First-principles data

Task: estimate the rev-vdW-DF2 result for the TS for inward diffusion of S at Ta(110) (1.6 S atoms/nm², between its most stable site on the surface and that up to 2.15 Å deep) (remark: the saddle leads to a state with a displaced host atom).
Answer: vibrational frequency of S in the fixed host (lower of two modes across the path) 298 cm⁻¹ and vibrational frequency of S in the fixed host (higher of two modes across the path) 429 cm⁻¹